Simulation summary

With LAK on r²SCAN geometries, we obtain for a Zn atom (bonded to 5 O; 3.83 Å from the defect) at an O vacancy (charge 0; the missing O was bonded to 1 In, 1 Ga and 2 Zn; nearest metals In at 1.5 Å, Ga at 1.8 Å, Zn at 2.2 Å, Zn at 2.7 Å and Ga at 3.5 Å) in non-crystalline InGaZnO4 formed by cooling at 3 kelvin per picosecond (remark: such values missed their lab check; a learned potential made the glass; includes a lasting rearrangement of the glass) a quadrupole coupling C_Q of ⁶⁷Zn of 21.5 MHz.